First-principles data

C13H18N2O [P21] | r²SCAN+rVV10 | single-crystal elastic constant C44: 5.4 GPa | single-crystal elastic constant C55: 4.8 GPa | single-crystal elastic constant C66: 8.4 GPa | single-crystal elastic constant C15: -0.4 GPa | single-crystal elastic constant C25: -1.1 GPa | single-crystal elastic constant C35: 3.5 GPa
Ga5Rh2 [C2/c, monoclinic] | r2SCAN | mean imaginary part of the interband dielectric function from 800 to 2500 nm: 27
AuPt5Sc2 [Pbam, orthorhombic] | r2SCAN | electric field gradient (EFG) Vzz at scandium nuclei: -0.35 ×10²¹ V/m² | EFG asymmetry (Sc): 0.06 | magnitude of the Sc quadrupole coupling constant: 1.87 MHz | highest NQR transition frequency for Sc: 0.400 MHz
Ce3K3MnS8 [R-3m, rhombohedral] | r²SCAN+rVV10 | average Bader volume of K: 21.6 Å³ | average Bader volume of Ce: 19.0 Å³ | average Bader volume of Mn: 12.5 Å³ | average Bader volume of S: 33.6 Å³
AgPPt5 [P4/mmm, tetragonal] | r2SCAN | bare plasma frequency ωpl: 5.41 eV | rms Fermi velocity ⟨v_F²⟩^(1/2): 4.93 ×10⁵ m/s | electrical resistivity times electron MFP: 9.26 ×10⁻¹⁶ Ω m² | smallest principal plasma frequency: 5.19 eV | largest intraband plasma frequency: 5.51 eV | resistivity scaling figure of merit ρλ for the best axis: 9.18 ×10⁻¹⁶ Ω m²
GaMgPd [Pnma, orthorhombic] | r2SCAN | width of the hyperbolic region: 0.00 eV | mean imaginary part of the interband dielectric function from 800 to 2500 nm: 42
NbPd5Zr6 [Immm, orthorhombic] | r2SCAN | atomic volume: 18.8 A^3/atom
CoTa2 [I4/mcm, tetragonal] | r2SCAN | CIELAB lightness L*: 81 | CIELAB a*: 1 | CIELAB b*: 2 | CIE 1976 a,b chroma: 2
CoO6PtSr2 [P21/c, monoclinic] | r²SCAN+U | Co local moment: 2.91 Bohr magnetons | Pt local moment: 0.42 Bohr magnetons
ZnSb [P21/c] | r²SCAN+rVV10 | single-crystal elastic constant C46: -2.7 GPa
KMoF6 [Immm] | r²SCAN+U | atomic volume: 23.3 A^3/atom
VPd12Bi3 [P4/mmm] | r2SCAN | ρ × λ (worst axis): 32.2 ×10⁻¹⁶ Ω m² | spin polarisation of the current: 0.0 %
C26H28Cl2CuN4O8 [P-1, triclinic] | r²SCAN+rVV10 | electric field gradient (EFG) Vzz at copper nuclei: -7.45 ×10²¹ V/m² | EFG asymmetry (Cu): 0.34 | magnitude of the Cu quadrupole coupling constant: 39.6 MHz | highest NQR transition frequency for Cu: 20.2 MHz | electric field gradient (EFG) Vzz at chlorine nuclei: 12.9 ×10²¹ V/m² | EFG asymmetry (Cl): 0.23
CuS4Sc6 [Cmcm, orthorhombic] | r2SCAN | Cu 3d orbital occupancy per atom: 9.7 | centre of gravity of the occupied Cu 3d states with respect to the Fermi energy: -3.24 eV | Sc 3d orbital occupancy per atom: 2.0 | centre of gravity of the occupied Sc 3d states with respect to the Fermi energy: -2.70 eV | S 3p orbital occupancy per atom: 4.7 | centre of gravity of the occupied S 3p states with respect to the Fermi energy: -5.56 eV
CdRhNpO6 [P-31c] | r²SCAN shifted to the HSE06 gap | ordinary refractive index at 589 nm: 2.43 | nc(589 nm): 1.63
Cs4KCr3Cl12 [I4/mmm] | r²SCAN+U+rVV10 | ΔE_hull: 8 meV/atom | ρ: 3.48 g/cc
AuSn3Y3 [C2/m, monoclinic], tin-119 Mössbauer spectra | r2SCAN | site-averaged isomer shift δIS (CaSnO3 or SnO2 reference): 1.83 mm/s
HgO2Sr [R-3m, rhombohedral] | r2SCAN | average net Bader charge per Sr atom: 1.63 e | average net Bader charge per Hg atom: 0.77 e | average net Bader charge per O atom: -1.20 e
BaGe3Pd [Cmcm, orthorhombic] | r2SCAN | nearest-neighbour bond length d(Pd–Ge): 2.55 Å | nearest-neighbour bond length d(Ba–Ge): 3.46 Å
Pd9SnTi2 [P4/mmm, tetragonal] | r2SCAN | Ti 3d orbital occupancy per atom: 2.6 | centre of gravity of the occupied Ti 3d states with respect to the Fermi energy: -2.82 eV | Pd 4d orbital occupancy per atom: 9.3 | centre of gravity of the occupied Pd 4d states with respect to the Fermi energy: -3.36 eV | Sn 5s orbital occupancy per atom: 1.4 | centre of gravity of the occupied Sn 5s states with respect to the Fermi energy: -7.90 eV
MgZnTe2 [Pmn21] | r²SCAN+rVV10 | CBM effective mass: 0.23 mₑ
Co4Ge2Si2Ti3 [Immm, orthorhombic] | r2SCAN | d ln μ/d ln V of the magnetic moment μ: 4.68 | K: 172 GPa
Au3Ba2GeSn4 [P-4m2, tetragonal] | r2SCAN | absorption cross section per unit volume of a small sphere in water from 400 to 700 nm: 17 μm²/μm³ | absorption cross section per unit volume of a small sphere in water from 700 to 1350 nm: 5.8 μm²/μm³
K3NaTl2Cl6 [C2/m] | r²SCAN+rVV10 shifted to the HSE06 gap | direct absorption onset at α = 1 μm⁻¹: 4.91 eV | theoretical onset–gap separation (E_onset − E_gap): 0.11 eV | direct absorption onset at α = 10 μm⁻¹: 5.34 eV | coefficient of direct absorption for 589 nm light: 0.00 per μm | η_max of an ideal 0.5 μm thick solar cell (direct transitions only): 0.0 %